Task: estimate the r²SCAN+rVV10 result for the reaction O-Sn(NMe2)3* → O-SnH(NMe2)2* + MeN=CH2 (β-hydride elimination; following O-H* + Sn(NMe2)4 → O-Sn(NMe2)3* + HNMe2; the grafted Sn is bonded to one O of the surface) on α-cristobalite SiO2(101) terminated by 4.9 non-geminal single silanol groups per nm² (in-plane supercell area 1.63 nm²).
Answer: ΔZPE‡ -0.18 eV